According to r2SCAN+U+rVV10, AgFeOBr2 (Pmmn) has a mean atomic volume of 20.0 Å^3/atom.
At the r2SCAN level, LiMgAuSn (F-43m) shows a theoretical density of 7.92 g/cm³, an energy above the convex hull of competing phases of 71 meV per atom, a cohesive energy (E_coh) of 2.91 eV atom⁻¹ and an electronic DOS g(EF) of 0.13 per eV per atom.